First-principles data

formula, system, method, remark, result
Ge-I, "substitutional S complexed with substitutional Ga, at the measured lattice, charge +1, atom: Ge with 3 Ge at 2.45 to 2.47 Å and 1 S at 2.49 Å, 2.5 Å from the defect", r²SCAN ΔSCF, "such values missed their lab check; one k-point can split like atoms by about 0.3 eV; less sure, as charge may have moved towards the hole", Ge 2p binding energy shift with respect to the pristine bulk 0.82 eV; core-hole screening component of the germanium 2p XPS chemical shift vs. the defect-free crystal -0.02 eV
pseudomorphic Si0.5Ge0.5 layer on the Si(001) substrate, Ge atom (bonded to 2 Si at 2.39 to 2.69 Å and 2 Ge at 2.45 to 2.52 Å; 2.1 Å from the defect's centre; 6.6 Å into the Si0.5Ge0.5 from the interface) at a Ge vacancy (charge -2; 7.8 Å into the Si0.5Ge0.5 from the interface) in a stack, HSE06 ΔSCF, atoms' shifts narrowly missed their lab check; one small model of the interface, ΔBE(Ge 2p) vs. the interior average of defect-free Si0.5Ge0.5 -0.90 eV
model structure 2 for the GeO2-on-Ge(001) system, Ge atom (bonded to 3 Ge at 2.46 to 2.51 Å; 0.0 Å from the defect's centre; 2.0 Å into the Ge from the interface) at a Ge dangling bond (backed by three Ge) (charge -1; 2.0 Å into the Ge from the interface) in a stack, r²SCAN ΔSCF on HSE06 geometries, atoms' shifts narrowly missed their lab check; one small model of the interface, Ge 2p BE shift vs. the same atom without the defect -1.01 eV
baddeleyite (ZrO2), "Ta substituting for Zr complexed with Ge substituting for Zr, charge -1, atom: Ge with 3 O at 1.93 to 2.03 Å, part of the defect", HSE06 ΔSCF on r²SCAN geometries, such values missed their lab check, Ge 2p BE shift referenced to the germanium-on-zirconium defect with charge 0 -2.13 eV